Computed values

With r2SCAN+rVV10//rev-vdW-DF2, we obtain for the SiH₂F₂* → SiHF₂* + H* step on the Ni-terminated δ-Ni₂Si(100) slab (axes b < a < c) (remark: not checked against measurements) a reaction energy (each species adsorbed separately) of 0.10 eV.
Calculations on Ge-site B in alpha-quartz GeO₂ (charge +1, spin 1, about C1 symmetry, nucleus: Ge with 4 O at 1.72 to 1.83 Å, 4.13 Å from the atom with the most spin) with PBEsol on HSE06 geometries (remark: a lower, rearranged state exists; the isotropic part lacks core polarization) yield an isotropic ⁷³Ge hyperfine coupling a of 5.70 MHz and an axial ⁷³Ge hyperfine coupling b (A∥ = a + 2b) of -0.07 MHz.
Calculations on dissociative electron attachment to gas-phase C₂F₂ yielding C₂F⁻ + F (parent molecule: difluoroacetylene) with r2SCAN-D4//ωB97X-D3(BJ) (remark: not checked against measurements) yield a thermochemical threshold energy at 0 K of 2.22 eV.
With DFT-HSE06, we obtain for hexagonal PbTa₃S₆ in P6₃/mcm, hexagonal (r2SCAN structure) a mean Fermi velocity of 4.84 ×10⁵ m/s.
With r2SCAN+rVV10, we obtain for monoclinic (P21/c) ZrO₂:Si, 12.5% cation substitution, dopants in successive adjacent cation planes perpendicular to the polar phase's c direction (stress-free, Zr28Si4O64 cell) (remark: the monoclinic phase is strongly distorted) an effective coordination number of Si of 4.9, a mean bond length of Si of 1.744 Å, an effective coordination number of Zr of 6.3, a mean bond length of Zr of 2.122 Å, an effective coordination number of O of 2.8 and a mean bond length of O of 2.037 Å.
With B2GP-PLYP-D3(BJ)//ωB97X-D3(BJ), we obtain for the gas-phase dissociative electron attachment e⁻ + La(iPrCp)2 → La(iPrCp)⁻ + iPrCp (remark: not checked against measurements; spin-contaminated) a thermochemical threshold energy at 0 K of 3.93 eV.
With ωB97X-D3(BJ), we obtain for gaseous TeH(OMe)⁺ (doublet, cation of: hydrido(methoxo)tellurium) a Hirshfeld charge on the Te atom of 0.81 e, a Hirshfeld charge on the lone H on the central Te of 0.08 e, a Hirshfeld charge on the methoxo ligand of 0.11 e, a Hirshfeld spin population on the Te atom of 0.76, a Hirshfeld spin population on the lone H on the central Te of 0.01 and a Hirshfeld spin population on the methoxo ligand of 0.23.
Calculations on cubic HfZn₂₂ in Fd-3m, cubic with rev-vdW-DF2 yield a volume of 15 Å³/atom.
With DFT-HSE06, we obtain for cubic Li₂IrIn in F-43m, cubic (remark: not checked against measurements) a product ρλ of resistivity and mean free path (constant mean free path) of 11.3 ×10⁻¹⁶ Ω m².
Calculations on a C atom (in C5H3F6O2; bonded to 2 C and O) of reacted hexafluoroacetylacetone (enol) (turned into C5H3F6O2 (with H from the slab, on Si)) on Si(111), with one H on each top Si atom (coverage 0.87 per nm²) with r2SCAN ΔSCF on r2SCAN+rVV10 geometries (remark: its lab check passed, but had no case like this; other products may be lower) yield a core-level C 1s binding energy (from the vacuum level of the adsorbate-free surface, calibrated to one measured line) of 291.64 eV.
With scalar-relativistic PBE0, we obtain for the isolated neutral S–Rh diatomic system (lowest electronic state found, relative to the separate atoms) (remark: not checked against measurements) an interaction energy (2 Å apart) of -3.597 eV.
With transition-state theory on optB88-vdW//r2SCAN+rVV10, we obtain for (tert-butyl)phosphine adsorbed on amorphous Si2N2O with 1.7 NH2, 3.4 OH and 3.4 NH per nm² (1.18 nm² cell) (remark: not checked against measurements; one patch of a glass that a learned potential made; the slab has a lower form) a Arrhenius activation energy of molecular desorption (250 °C) of 0.53 eV, a log10 of the rate constant of molecular desorption in s⁻¹ (150 °C) of 9.8, a log10 of the rate constant of molecular desorption in s⁻¹ (250 °C) of 11.0, a log10 of the rate constant of molecular desorption in s⁻¹ (350 °C) of 11.8 and a log10 of the rate constant of molecular desorption in s⁻¹ (450 °C) of 12.4.
With RPBE on r2SCAN geometries, we obtain for a recoil event initiated on the carbon sublattice of cubic SiC in F-43m, cubic (bonded to 4 Si, 184-atom cell at 0 K, kicked about 3° off [110], 33° from pointing at a bonded neighbour, on a line that passes 0.2 Å from the C atom 3.1 Å ahead, one trajectory after a recoil of 24.8 eV) (remark: not checked against measurements) an energy stored in the relaxed damage of 7.03 eV.
Calculations on an S atom (bonded to H and C, and to Co of the surface) of intact adsorbed EtSH on adsorbate-free (111) surface of CoSi₂ with Si/Co/Si as its top three atomic layers (coverage 0.91 per nm²) with RPBE ΔSCF on r2SCAN+rVV10 geometries (remark: its lab check passed, but had no case like this) yield a core-level S 2p3/2 binding energy (from the Fermi level, calibrated to one measured line) of 163.57 eV.
Calculations on a regular Sn-Al bond with added H near the interface of amorphous Al2O3 on SnO(001) (0.7 Å into the SnO from interface 1) with r2SCAN+rVV10 (remark: one site in one model; the passivant doesn't stay bonded at the defect; the defect moves or rebonds away from this site; not checked against measurements) yield a binding energy (positive if bound) relative to a free H atom (Fermi level at the VBM of SnO) of 2.06 eV, a binding energy (positive if bound) relative to a free H atom (Fermi level at mid-gap of SnO) of 2.06 eV and a binding energy (positive if bound) relative to a free H atom (Fermi level at the CBM of SnO) of 2.06 eV.
Calculations on the gas-phase dissociative ionization e⁻ + Zn(vinyl)2 → Zn(vinyl) + C2H3⁺ + 2 e⁻ with ωB97M-V//ωB97X-D3(BJ) (remark: not checked against measurements) yield a thermochemical threshold energy at 0 K of 11.99 eV.